DFT results

wurtzite CdS / DFT-PBE / unit-cell edge length a 4.200 Å / c-axis lattice parameter 6.836 Å / mass per unit volume 4.594 g/cc / average nearest-neighbor distance ⟨dNN⟩ 2.568 Å / shortest nearest-neighbor distance 2.568 Å; vs expt.: a = 4.135, c = 6.749 Å (hexagonal), density = 4.82 g/cm³ (300 K)
Cd2ZnSeSTe in Pmm2, Cl substituting for S (next to 2 Cd and 2 Zn), 1 in 4 / DFT-PBE / unit-cell edge length a 4.414 Å / b lattice parameter 4.366 Å / c-axis lattice parameter 18.38 Å / mean distance between the dopant and its 4 nearest neighbours 2.896 Å / volume change per atom 3.853 %
GeSi in P1, triclinic, Al replacing Si (site 3 of 6), 1 in 12 / DFT-PBE / unit-cell edge length a 3.992 Å / b lattice parameter 6.865 Å / c-axis lattice parameter 10.56 Å / mean distance between the dopant and its 4 nearest neighbours 2.462 Å / volume change per atom 1.175 %
AlGaIn₂N₄ in Pm, monoclinic, Mg replacing Al, 1 in 4 / DFT-PBE / unit-cell edge length a 5.553 Å / b lattice parameter 3.382 Å / c-axis lattice parameter 5.848 Å / mean distance between the dopant and its 4 nearest neighbours 2.139 Å / volume change per atom 1.171 %